{"formula": "LaCuO2 (01-12)/GaSb (100) interface", "xc": "r2SCAN+rVV10", "work of separation [J/m²]": 0.85, "shortest distance across [Å]": 1.93, "interface dipole [eV]": -1.54}
{"formula": "a-HfO2 covered by FeNb", "xc": "r²SCAN", "remark": "a learned potential made the glass; this method failed a lab check: effective work function on HfO₂", "effective work function [eV]": 3.722}
{"formula": "W (110) bonded to Y2SiO5 (001)", "xc": "r2SCAN+rVV10", "spacing [Å]": 2.31}
{"formula": "TiPtSn (110)/TiS3 (001) interface", "xc": "r2SCAN+rVV10", "work of separation [J/m²]": 1.16, "shortest distance across [Å]": 2.45, "interface dipole [eV]": -0.77}
{"formula": "bilayer Pt2SbTe2", "xc": "r2SCAN+rVV10", "remark": "this method failed a lab check: work of separation", "work of separation [J/m²]": 0.563}
{"formula": "film of Ni3S2 (10-11) on Cu2CdSnTe4 (001)", "xc": "r2SCAN+rVV10 with HSE06 band edges", "remark": "this method failed a lab check: a barrier's change between two metals on one substrate", "electron barrier [eV]": 0.34, "hole barrier [eV]": 0.18}
{"formula": "Y in place of Ti at the interface of C49-TiSi2(010) on Si(001)", "case": "1.69×10¹⁴ per cm²", "xc": "r²SCAN", "remark": "the contact is strongly strained; a lone dopant may differ; an idealized interface; this method failed its lab check", "segregation energy (from the interior of C49-TiSi2) [eV]": -1.63}
{"formula": "MgF2 (100)/monoclinic Al2O3 (100) stack", "xc": "r2SCAN+rVV10 with HSE06 band edges", "valence offset (film less substrate) [eV]": -2.79, "conduction offset (film less substrate) [eV]": 0.20}
{"formula": "Sb2Te (0001)/GaS (0001) interface", "xc": "r2SCAN+rVV10", "shortest distance across [Å]": 3.67, "interface dipole [eV]": -0.05}
{"formula": "ZnSnP2 (100)/AlInAs2 (001) [zincblende (100)] interface, lattice match 3", "xc": "r2SCAN+rVV10", "shortest distance across [Å]": 2.39}
{"formula": "LiGa (111)/WSe2 (0001) interface", "xc": "r2SCAN+rVV10", "shortest distance across [Å]": 2.54, "interface dipole [eV]": -0.86}
{"formula": "a-ZrO2 covered by largely disordered NiSc", "xc": "r2SCAN with HSE06 band edges", "remark": "a learned potential made the glass; doubtful", "hole barrier [eV]": 4.231}
{"formula": "I4/mmm MoSi2(110) on Cmc21 SrBi2Ta2O9(100)", "xc": "r2SCAN+rVV10 with HSE06 band edges", "remark": "this method failed a lab check: a barrier's change between two metals on one substrate", "electron barrier [eV]": 0.24, "hole barrier [eV]": 3.50}
{"formula": "Sr on Ga2AsP(001)", "xc": "r²SCAN", "interface energy [J/m²]": -2.67}
{"formula": "Zr3Te (110)/BaAgP (11-20) interface", "xc": "r2SCAN+rVV10", "shortest distance across [Å]": 2.52, "interface dipole [eV]": 0.61}
{"formula": "Te (10-10)/Bi2Se3O10 (11-1) interface", "xc": "r2SCAN+rVV10", "work of separation [J/m²]": 0.21, "shortest distance across [Å]": 2.94, "interface dipole [eV]": -0.21}
{"formula": "AlInP2 (112) [zincblende (110)]/SnSe2 (0001) interface", "xc": "r2SCAN+rVV10", "work of separation [J/m²]": 0.29, "shortest distance across [Å]": 2.25, "interface dipole [eV]": -0.50}
{"formula": "P21/m PbTi3O7(001) on P4/nmm SrTiN2(001)", "xc": "r2SCAN+rVV10 with HSE06 band edges", "valence offset (film less substrate) [eV]": -1.41, "conduction offset (film less substrate) [eV]": -0.04}
{"formula": "TiSe2 (0001)/MoSe2 (0001) interface", "xc": "r2SCAN+rVV10", "shortest distance across [Å]": 3.47, "interface dipole [eV]": 0.24}
{"formula": "AlAsSb (50% Sb)/In0.4375Al0.4375Ga0.125As heterojunction (substrate: InP(001))", "xc": "HSE06+SOC", "electron barrier from the first layer into the second [eV]": -0.476, "hole barrier from the first layer into the second [eV]": 0.202, "computed first layer's gap [eV]": 1.566, "computed second layer's gap [eV]": 1.293}
{"formula": "film of Na (110) on HfO2 (011) [Pbca]", "xc": "r2SCAN+rVV10 with HSE06 band edges", "remark": "this method failed a lab check: a barrier's change between two metals on one substrate", "electron barrier [eV]": 1.13, "hole barrier [eV]": 4.88}
{"formula": "tetragonal PbTiO3 (210)/Cu2ZnSiTe4 (001) stack", "xc": "r2SCAN+rVV10 with HSE06 band edges", "valence offset (film less substrate) [eV]": -1.45, "conduction offset (film less substrate) [eV]": 0.52}
{"formula": "Pd2Si/AlGaAs2 (110) Schottky contact", "xc": "r²SCAN", "interface energy [J/m²]": 0.96}
{"formula": "CuTe/Ge (100) Schottky contact", "xc": "r²SCAN", "interface energy [J/m²]": 0.19}